revPBE gives Sn3SiO8 (Immm, no. 71) (+2.25% biaxial strain in the (001) plane) a mean electron effective mass of 0.20 electron masses. PBE predicts that a 2D form of indium monotelluride (InTe) (+0.5% biaxial strain in its plane) has a mean electron effective mass of 0.14 electron masses. revPBE+D3(BJ) predicts that CaGe2O5 (P-1, no. 2) (-1.5% uniaxial strain along [010]) has a mean electron effective mass of 0.34 electron masses. PBE gives MgNiO2 (Fd-3m, no. 227) a mean electron effective mass of 1.25 electron masses.